DFT results

alpha-germanium(II) selenide [Pnma, no. 62], 2D sheet, 1L by rev-vdW-DF2 => cleavage energy Ecl 0.48 J/m^2